First-principles data

Formula & Symmetry & System & Theory & Remark & Principal ⁹¹Zr hyperfine value (smallest in size) [MHz] & Principal ⁹¹Zr hyperfine value (middle in size) [MHz] & Principal ⁹¹Zr hyperfine value (largest in size) [MHz] \\
\hline
monoclinic ZrO2 & P21/c & Rh on Zr's site, charge 0, spin 1/2, about C1 symmetry, nucleus: Zr with 7 O at 2.07 to 2.27 Å, 3.61 Å from the atom with the most spin & DFT-HSE06 & hardly checked against measurements for such a metal; the isotropic part is numerically unsure by about 3 MHz; the isotropic part lacks core polarization & -2.69 & -2.80 & -5.87 \\